Simulation summary

Task: estimate the PBEsol+D3(BJ) result for Be2Al2Si2P3N3 (P1) (remark: doubtful: it includes the strain energy of another functional's geometry).
Answer: energy of mixing from BeAlSiN3 and BeAlSiP3 in the Cc structure 221.9 meV/atom